| crystal | space group | system | method | remark | result |
|---|---|---|---|---|---|
| cotunnite (lead dichloride) | - | (001)-oriented surface | band alignment in G0W0 (on r2SCAN's bands) | - | E_vac − E_VBM (G0W0, lowest-energy surface) 8.19 eV; electron affinity from one-shot GW 2.54 eV |
| aluminum tin carbide (Al4SnC4) | #186 | (10-10)-oriented surface | band alignment in G0W0 (on r2SCAN's bands) | a learned potential puts a cut that couldn't be used 0.39 J/m² lower | E_vac − E_VBM (G0W0, lowest-energy surface) 5.34 eV; electron affinity from one-shot GW 3.72 eV |
| yttrium hafnium sulfide (Y2HfS5) | #62 | (001)-oriented surface | band alignment in G0W0 (on r2SCAN's bands) | - | E_vac − E_VBM (G0W0, lowest-energy surface) 7.18 eV; G0W0 electron affinity of the most stable surface 4.85 eV |
| BaCs2O7P2 | #14 | (100)-oriented surface | band alignment in G0W0 (on r2SCAN's bands) | - | E_vac − E_VBM (G0W0, lowest-energy surface) 7.44 eV; G0W0 electron affinity of the most stable surface -0.55 eV |
| low-barium disilicate | - | (100)-oriented surface | band alignment in G0W0 (on r2SCAN's bands) | - | E_vac − E_VBM (G0W0, lowest-energy surface) 7.15 eV; G0W0 electron affinity of the most stable surface -0.91 eV |